Within r2SCAN, FrAgS (Cmcm) is found to have a cell length a of 7.243 Å, a cell length b of 9.024 Å, a lattice parameter c of 6.528 Å, a mass density of 5.650 g/cm³, an average nearest-neighbor distance of 2.788 Å and a mean nearest-neighbour (NN) distance of silver for a coordination number of 2 of 2.362 Å.